- SiO2 on Si(111), Si atom (bonded to 3 O at 1.62 to 1.64 Å and 1 Si at 2.38 Å; 1.4 Å from the defect's centre; 3.7 Å into the amorphous SiO2 from the interface) at an O vacancy (charge 0; 5.1 Å into the amorphous SiO2 from the interface) in a stack: r2SCAN ΔSCF on HSE06 geometries (remark: atoms' shifts narrowly missed their lab check; one small model of the interface; the frozen core made Si's shifts 12% too large in test molecules; includes this model's interface dipole) Si 2p binding energy minus its mean over interior atoms of the silicon without the defect 3.14 eV